| crystal | space group | system | functional | remark | result |
|---|---|---|---|---|---|
| monoclinic HfSi<sub>4</sub>TiW<sub>2</sub> | Pm, monoclinic | +1% equibiaxial strain in (001) | DFT (PBEsol) | - | density of states within about 0.2 eV of the Fermi level 0.319 states/eV per atom; energy relative to the unstrained cell 2.834 meV/atom; mean in-plane stress, positive in tension 3.309 GPa |
| tetragonal C<sub>2</sub>Cr<sub>2</sub>MoTi | P4mm, tetragonal | - | DFT (LDA) | - | density of states within about 0.2 eV of the Fermi level 0.640 states/eV per atom |
| NbZrS2Te2 | - | sheet, +2.4% biaxial strain in its plane | DFT (LDA) | - | density of states within about 0.2 eV of the Fermi level 0.632 states/eV per atom |
| Ru2Co2Ni | R3m | - | DFT (r2SCAN) | - | density of states within about 0.2 eV of the Fermi level 1.058 states/eV per atom; spin polarisation near the Fermi level -33.26 %; largest spin moment on one atom 1.952 μB |
| ScAuSi | P-6m2 | -1.5% biaxial strain in the (0001) plane | AM05 | doubtful: the average over energy may be far from the value at the Fermi level itself, and can even change the other way | density of states within about 0.2 eV of the Fermi level 0.361 states/eV per atom |
| tetragonal CGeSi<sub>2</sub> | P-4m2, tetragonal | - | PBE+D3(BJ) | - | density of states within about 0.2 eV of the Fermi level 0.214 states/eV per atom; mean Fermi velocity 5.181 10⁵ m/s |
| AgGa2 | P4/mmm | - | DFT (LDA) | - | density of states within about 0.2 eV of the Fermi level 0.294 states/eV per atom; mean Fermi velocity 10.53 10⁵ m/s |
| O3-NaO<sub>2</sub>Ti | R-3m, rhombohedral | using the CuTiO<sub>2</sub> cell parameters | PW91 | - | density of states within about 0.2 eV of the Fermi level 0.680 states/eV per atom; mean Fermi velocity 2.241 10⁵ m/s |